1. sapphire (alumina), Ni in an interstitial position, charge -1, spin 1/2, about C1 symmetry, nucleus: Ni with 3 O at 1.97 to 2.22 Å and 4 Al at 2.18 to 2.28 Å, part of the defect and with the most spin: DFT-HSE06 (remark: not checked against measurements; this charge is never the stable one) quadrupole coupling eQVzz/h of ⁶¹Ni 25.2 MHz, field-gradient asymmetry η 0.52
2. amorphous In-Ga-Zn oxide (In:Ga:Zn = 3:2:1), In atom (with a share of the trapped electrons; neighbours O at 2.22, 2.23, 2.27, 2.43 and 2.58 Å; nearest metal Ga at 2.88 Å; 1.66 Å from the defect) at an O vacancy (charge 0; the missing O was bonded to 1 In and 2 Ga; nearest metals In at 1.7 Å, Ga at 1.8 Å, Ga at 2.6 Å, Ga at 3.1 Å and In at 3.8 Å): LAK on r²SCAN geometries (remark: such values missed their lab check, which had only other elements; a learned potential made the glass) quadrupole coupling C_Q of ¹¹⁵In 101 MHz, field-gradient asymmetry η 0.82
3. amorphous In-Ga-Zn oxide (In:Ga:Zn = 2:1:3), O atom (neighbours Ga at 1.84 Å (which has 4 O), Ga at 1.86 Å (5 O), Zn at 1.92 Å (3 O); 2.78 Å from the defect) at interstitial H (charge -1; as H on metal; nearest metals Zn at 1.6 Å, Zn at 1.7 Å, Ga at 2.5 Å, Zn at 2.5 Å and Ga at 3.0 Å): LAK on r²SCAN geometries (remark: such values missed their lab check; a learned potential made the glass; usually not the lowest form at this charge) quadrupole coupling C_Q of ¹⁷O -4.31 MHz, field-gradient asymmetry η 0.59
4. RhCl adsorbed on Al/Rh-terminated RhAl(110) precovered with 5.9 Al(CH3) per nm², 1.01 nm² cell: optB88-vdW//rev-vdW-DF2 (remark: the same calculation in rev-vdW-DF2 missed its lab check on clean surfaces) formation energy (against Rh(s), HCl(g) and H2(g)) -1.55 eV, change in adsorption energy from the clean surface (positive if weaker) -1.27 eV
5. amorphous InZnO_x (In/Zn = 1/5), Zn atom (neighbours O at 1.95, 1.98 and 1.99 Å; H at 1.61 Å; nearest metal Zn at 2.82 Å; 1.61 Å from the defect) at interstitial H (charge -1; as H on metal; nearest metals Zn at 1.6 Å, Zn at 1.7 Å, Zn at 2.4 Å, Zn at 2.5 Å and In at 3.1 Å): DFT-r2SCAN (remark: such values missed their lab check; a learned potential made the glass; usually not the lowest form at this charge) quadrupole coupling C_Q of ⁶⁷Zn -8.5 MHz, field-gradient asymmetry η 0.43
6. bare (111)-oriented Cu2O surface, recoil ejection of O from the surface, O recoil perpendicular to and away from the surface, site 1.14 Å below the outermost atom, 4 O–Cu surface bonds, cell area 1.24 nm², 0 K: DFT-r2SCAN mean length of its O-Cu bonds to the surface (before the kick) 1.85 Å, Bader charge of the kicked O (before the kick) -1.09 e, mean Bader charge of the Cu bonded to it (before the kick) 0.58 e
7. (110)-oriented GaSb with a clean surface, etch step (*F)(*SbH)GaF2 → the surface without it + GaF3(g) (GaF3 leaving; once the site has reacted with 3 HF), cell area 1.58 nm²: RPBE//r²SCAN+rVV10 (remark: not checked against measurements; no saddle was found) activation barrier 0.86 eV
8. Ni2Si [Pnma], free-standing 1.75 nm thick (001) film, 30 atomic layers, both faces Ni-terminated and cut 0.64 Å above the next Si layer, 300 K, current along [100]: RPBE on rescaled r²SCAN geometries (remark: not checked against measurements) ballistic conductance per width 10.6 G₀/nm, ballistic conductance per cross-sectional area 0.461 ×10¹⁵ S/m², ratio to the bulk's ballistic conductance per area 0.700, ratio to the bulk's conductivity (at the same constant relaxation time) 0.530
9. O3/4H-SiC(11-20) (bare), molecular adsorbate, areal density 0.93 nm⁻²: HSE06-D3//r²SCAN+rVV10 (remark: the same calculation in r2SCAN+rVV10 missed its lab check; at best metastable, as a reacted form is lower in r2SCAN+rVV10) adsorption energy (negative if bound) -4.45 eV
10. a bilayer of GaSe-type In2SSe (S-In-In-Se from the bottom) on GaSe-type In2SSe (Se-In-In-S from the bottom) midway between AbbA BaaB and AbbA CbbC stacking, sites lettered from the bottom, anions in capitals: rev-vdW-DF2 (remark: not checked against measurements; sensitive to the choice of valence shells) energy relative to AbbA BaaB stacking 19.98 meV per unit cell, interlayer spacing between the facing atomic planes 3.052 Å
11. amorphous InGaO_x (In/Ga = 1/1), O atom (bonded to 1 In and 2 Ga; 3.70 Å from the defect) at an O vacancy with one H 2.6 Å away (charge -1; as H on metal; the missing O was bonded to 2 In and 1 Ga; the metals nearest to the vacant site are Ga at 1.6 Å, In at 1.9 Å, In at 2.0 Å, Ga at 3.6 Å and In at 3.7 Å): DFT-r2SCAN (remark: such values missed their lab check; a learned potential made the glass; metals trap two of the electrons, and in HSE06 such forms are almost never as stable as charge +1) quadrupole coupling C_Q of ¹⁷O 6.87 MHz, field-gradient asymmetry η 0.39
12. AlAs [F-43m], C on As's site at the As core of the 90° Shockley partial, Burgers vector 1/6⟨112⟩, line along ⟨110⟩, glide plane (111), core structure: glide set, with the double-period reconstruction, one defect per 16.1 Å of line: HSE06 on r²SCAN geometries (remark: not checked against measurements) most stable charge state (at the core, Fermi level at mid-gap) -1 e, most stable charge state (in the bulk, Fermi level at mid-gap) -1 e
13. GaN(0001) with three OH and one H2O per four outermost Ga atoms, one on each, C atom (in C2H5Zn; bonded to 2 H, C and Zn) of the adsorbed product of the step O-H* + ZnEt2 → O-ZnEt* + C2H6, adsorbed at an areal density of 0.95/nm²: r²SCAN ΔSCF on r²SCAN+rVV10 geometries (remark: its lab check passed, but had no case like this; the slab has an unscreened polarization field; the surface is metastable, as it has a lower form; the slab's own field lowers the top's lines by roughly 0.2 eV against the substrate's; the product may have lower forms) core-level C 1s binding energy (from the vacuum level of the adsorbate-free surface, calibrated to one measured line) 287.99 eV
14. rutile GeO2 [P42/mnm], As on Ge's site next to N on O's site, charge +1, spin 1/2, about Cs symmetry, nucleus: O with 3 Ge at 1.87 to 1.91 Å, 2.69 Å from the atom with the most spin, mean of 2 alike: DFT-HSE06 net p spin on the atom (in its PAW sphere) 0.014 electrons
15. nickel [Fm-3m], self-supporting film (orientation (100), thickness 0.69 nm), 4 atomic layers thick, [001] transport direction, T = 300 K: DFT-PBEsol (remark: not checked against measurements) ballistic conductance per width (Fermi level shifted by -0.2 eV) 15.3 G₀/nm, ballistic conductance per width (Fermi level shifted by -0.1 eV) 16.6 G₀/nm, ballistic conductance per width (Fermi level shifted by +0.1 eV) 13.3 G₀/nm, ballistic conductance per width (Fermi level shifted by +0.2 eV) 12.3 G₀/nm
16. a-InGaZnO4 at a low density of 5.24 g/cm³, O atom (neighbours Ga at 1.84 Å (which has 4 O), Ga at 1.88 Å (3 O), In at 2.07 Å (5 O); 2.97 Å from the defect) at an O vacancy (charge 0; the missing O was bonded to 1 In, 1 Ga and 1 Zn; nearest metals Ga at 1.5 Å, Zn at 1.7 Å, In at 2.3 Å, Zn at 3.0 Å and Zn at 3.2 Å), 1 eV broadening, energies calibrated against the measured ZnO peak: LAK with a full core hole on r²SCAN geometries (remark: not checked against measurements; a learned potential made the glass; the structure isn't a minimum in HSE06) peak cross-section of the O K-edge absorption (1st of 3 peaks) 0.94 Mb, peak cross-section of the O K-edge absorption (2nd of 3 peaks) 1.01 Mb, peak cross-section of the O K-edge absorption (3rd of 3 peaks) 0.43 Mb
17. Ni(CH3C(O)CHC(CH2)O)(acac) adsorbed on Al-terminated NiAl(100), acac: acetylacetonate: rev-vdW-DF2 (remark: this method missed its lab check; some starts fell apart, so it may be short-lived) formation energy (against Ni(s), CH4(g), H2O(g) and H2(g)) 4.48 eV
18. monoclinic zirconia [P21/c], substitutional Pd on the Zr site, net spin moment: 2 μB for charge +2, 1 μB for charge +1, metastable defect configuration for charge +2: HISS (remark: the same atoms are lower as another defect; from an extrapolated curve; such values missed their lab check) relaxation energy (charge +2, from the geometry of charge +1) 1.29 eV, Huang Rhys factor (charge +2, from the geometry of charge +1) 33
19. clean m-HfO2(001), O atom (bonded to H and O; donating an H bond to O) of intact adsorbed H2O2, adsorbed at an areal density of 0.95/nm²: r²SCAN ΔSCF on r²SCAN+rVV10 geometries (remark: not checked against measurements; the surface is metastable, as it has a lower form; at best metastable, as a reacted form is lower; a bond of the surface opens) initial-state part of the O 1s shift (relative to O bonded to H and O in gaseous H2O2) 0.88 eV
20. MgZnO2 [Pmc21], interstitial F, an ordered alloy: DD-RSH-CAM (remark: a lower state may be missing; this method missed its lab check) lowest stable charge -1 e
21. the aqueous cleavage of the W-O bond of WO2(OH)-OWO2OH (a cluster model of WO3) by H3PO4, 2 further explicit waters, etchant at 1 mol/L, a path on which the metal first binds the new group: r²SCAN-D4/SMD//B3LYP-D4 (remark: this method missed its lab check; the change with temperature is unreliable; the metal has fewer neighbors than in many solids, so may react far more easily than its film; the metal may hold too few waters; ωB97M-V's barriers on metals are below measured ones; forms with a further bridge, which can be much lower, were left out) log10 of the Eyring rate per bond in s⁻¹ (80 °C, 1 mol/L of etchant) 7.9, log10 of the Eyring rate per bond in s⁻¹ (160 °C, 1 mol/L of etchant) 8.8
22. (110) 180° DW in polar Pca21-phase Hf0.5Zr0.5O2, with the tetragonal pattern kept and the polar layers in register, cations ordered in planes that alternate along c: HSE06 on r²SCAN+rVV10 geometries (remark: not checked against measurements; the cell's two walls differ) wall energy 305.5 mJ/m², barrier for the whole wall to move one step (with oxygen crossing the cation plane) 605.7 mJ/m²
23. the aqueous cleavage of the Si-O bond of Si(OSiH3)3-OSiH3 (a cluster model of SiO2) by H2F3⁻, 3 further explicit waters, etchant at 1 mol/L, associative path: ωB97M-V/SMD//B3LYP-D4 (remark: this method missed its lab check) Gibbs energy barrier at 25 °C (largest rise from the reactants or any minimum reached first) 51.3 kJ/mol, log10 of the Eyring rate per bond in s⁻¹ (25 °C, 1 mol/L of etchant) 3.8, log10 of the second-order Eyring rate constant per bond in L mol⁻¹ s⁻¹ (25 °C, dilute limit) 3.8
24. NH2 adsorbed on low-cristobalite SiO2(101) with a surface Cl density of 4.9 nm⁻², molecular adsorbate, areal density 0.61 nm⁻²: RPBE-D3//r²SCAN+rVV10 (remark: not checked against measurements; at best metastable, as a reacted form is lower in r2SCAN+rVV10) adsorption energy (negative if bound) -0.24 eV